DFT results

r2SCAN+rVV10 gives Ta(NMe2)5 adsorbed on Ru(0001), with a full layer of H in fcc hollows (molecularly adsorbed at 0.99 per nm²) (remark: at best metastable, as a reacted form is lower in r2SCAN+rVV10) a shortest nonbonded H···Ru distance between adsorbate H and surface Ru of 2.88 Å and a maximum change in Ta–N bond length upon adsorption of 0.016 Å.